First-principles data

- unsupported (-101) nanosheet comprising 8 cationic layers of m-Hf0.5Zr0.5O2 (P21/c), Hf and Zr ordered in alternating planes, 3 × (O → 2 F) per face per 35 Å² surface cell: r²SCAN+rVV10 (remark: not checked against measurements) layer-averaged bond length for cation layer 1 (layer 1 outermost, both faces averaged) 2.039 Å, layer-averaged bond length for cation layer 2 (layer 1 outermost, both faces averaged) 2.144 Å, layer-averaged bond length for cation layer 3 (layer 1 outermost, both faces averaged) 2.133 Å, layer-averaged bond length for cation layer 4 (layer 1 outermost, both faces averaged) 2.134 Å
- GaZr (space group I4_1/amd): r²SCAN + Boltzmann transport with electron-phonon scattering (remark: this method missed its lab check on Hall coefficients for a constant mean free path; so anisotropic that a polycrystal's value can lie far from the mean) low-field ordinary Hall constant at 295 K for a field applied along the a direction (positive if hole-like) 0.666 ×10⁻¹⁰ m³/C, low-field ordinary Hall coefficient R_H at 295 K for B ∥ c 1.76 ×10⁻¹⁰ m³/C, ordinary ⟨R_H⟩ (295 K, B → 0, orientation average) 1.03 ×10⁻¹⁰ m³/C, phonon-limited μ_H at 295 K (from directional averages) 3.2 cm2/V·s
- amorphous TiO2 with 4.1×10¹⁴ OH/cm², HfCl4 adsorbed on a full inhibitor layer of (dimethylamino)trimethylsilane (bound by SiMe3(NMe2) + H* → SiC3H9* + C2H7N; 3.4 per nm²), less one molecule per cell,, lateral cell area: 1.46 nm²: rev-vdW-DF2//r²SCAN+rVV10 (remark: not checked against measurements; includes a rearrangement of the surface; one patch of a glass that a learned potential made) molecular E_ads, negative for exothermic adsorption -1.34 eV
- 4H-CSi, erbium replacing carbon, site 2a, first coordination shell 4 × Si, average site–Si distance 1.89 Å: r²SCAN with HSE06 band edges (remark: an unsure finite-size correction; the host's gap may be too narrow; this method missed its lab check; 4f levels left out) ε(+4/+3) − E_v 0.64 eV, E_c − ε(+4/+3) 2.49 eV, ε(+3/+2) − E_v 1.26 eV, E_c − ε(+3/+2) 1.88 eV
- Ruddlesden–Popper (RP) compound Ba3Ti2O7, film orientation: (001), biaxial strain: -2%, SG: I4/mmm: DFT (LDA) (remark: not checked against measurements) calculated VBM–CBM gap 1.95 eV
- pair of neutral Xe and Os atoms in vacuum, lowest-lying state found, measured from the free-atom dissociation limit: scalar-relativistic ωB97M-V (remark: not checked against measurements; lacks spin-orbit coupling, which matters here) V(r = 3.25 Å) 0.114 eV
- hydroxylated monoclinic HfO2(-111) surface (2.3 terminal OH/nm², 2.3 bridging OH/nm²), Cl atom (in Cl3Si; bonded to Si) of reacted SiCl4 (split into Cl3Si (on Hf and O) and Cl (on Hf)), coverage = 0.76/nm2: PBEsol ΔSCF on r²SCAN+rVV10 geometries (remark: not checked against measurements; other products may be lower) Cl 2p3/2 binding energy shift relative to Cl bonded to Si in gas-phase SiCl4 -2.66 eV
- Al(N(CH3)2)F* and F* formation from Al(N(CH3)2)F2* on the RhAl(110) surface terminated by aluminum and rhodium: r²SCAN+rVV10//rev-vdW-DF2 (remark: this method puts whole depositions too far uphill) Δ_rE for separately adsorbed species 0.75 eV